Computed values

Crystal & Space group & Case & Functional & Remark & Result \\
\hline
HgCdSb$_{2}$ & #19 & - & DFT-HSE06 & - & computed minimum direct band gap 0.64 eV \\
NiInO$_{3}$ & #194 & double counting: following, bands: r2scan, kelvin: 600 & r2SCAN+DMFT at 600 K, paramagnetic, with an assumed rate for phonons & with mostly assumed scattering & ρ$_{DMFT}$(600 K) 198 μΩ cm \\
Pd$_{3}$S & #63 & spin-orbit: if heavy & phonons alone in r2SCAN, at 300 K & - & phonon-limited electrical resistivity at room temperature (r2SCAN, including any spin-orbit correction) 30.05 μΩ cm; electron MFP at room temperature (r²SCAN, incl. SOC correction if any) 10.9 nm \\
trigonal neodymium aluminum carbide (NdAl2C2) & P-3m1, no. 164 & - & DFT-r2SCAN & - & ΔE$_{f}$ -0.4 eV per atom \\